First-principles data

NaZr2PTe2 in R-3m by HSE06 hybrid DFT → calculated bandgap 0.00 eV
In2TaNbO8 in P2, (010) biaxial strain, ε = -0.75% by r2SCAN meta-GGA (remark: without LO-TO splitting) → maximum zone-center phonon frequency (no LO-TO splitting) 821 1/cm